Computed values

When an antimony-for-sulfur substitution (site 4 of 4) in ReMo2TaS8 in Imm2 (Sb doping level: 6.25%) is calculated with optB88-vdW (remark: doubtful: the moment doesn't fit the electron count, so bands are partly filled on this k-mesh), the calculated widest DOS gap near the Fermi level E_F is 0.537 eV and the calculated HOMO-LUMO energy gap ΔE_HL is 0.000 eV.

We ran DFT (r2SCAN) on Pb substituting for Mo in TiMoAl6 in C2/m (1 in 6) and found that its density of states within about 0.4 eV of the Fermi energy is 0.327 states/eV per atom.

We ran EAM (force field) on the (10-10) AgCo surface in R-3m (5.4-Å-thick slab) and found that its surface energy γ is 1.3 J m⁻².

We ran DFT-PBE on the (110) surface of PdZnAl in F-43m (10.4 Å film) and found that its WF is 4.3 eV.